{"formula": "RhCp(CO) adsorbed on Rh(100)", "xc": "optB88-vdW//rev-vdW-DF2", "remark": "the same calculation in rev-vdW-DF2 missed its lab check; a ligand is bound by another atom than usual; an adsorbate's ring lies on the surface, and has nearly left its metal", "formation energy (against Rh(s), CH4(g), H2O(g) and H2(g)) [eV]": 5.05}
{"formula": "gaseous YCl2", "case": "name: yttrium dichloride", "xc": "binary-encounter-Bethe (BEB) theory on G0W0 levels//ωB97X-D3(BJ)", "remark": "not checked against measurements", "total electron-impact ionization cross section at 8 eV [Å²]": 0.331, "total electron-impact ionization cross section at 10 eV [Å²]": 0.838, "total electron-impact ionization cross section at 12 eV [Å²]": 1.36, "total electron-impact ionization cross section at 15 eV [Å²]": 3.57, "total electron-impact ionization cross section at 20 eV [Å²]": 6.54, "total electron-impact ionization cross section at 30 eV [Å²]": 9.85}